According to CCSD(T)//ωB97X-D3(BJ), the gas-phase dissociative ionization e⁻ + NiCpH → NiCp + H⁺ + 2 e⁻ (remark: not checked against measurements) has a 0 K thermochemical threshold energy of 16.36 eV.

At the ωB97M-V//ωB97X-D3(BJ) level, the gas-phase dissociative electron attachment e⁻ + TiCl4(PH3) → TiCl4⁻ + PH3 (remark: not checked against measurements; far from the other functionals) shows a 0 K thermochemical threshold energy of -2.99 eV.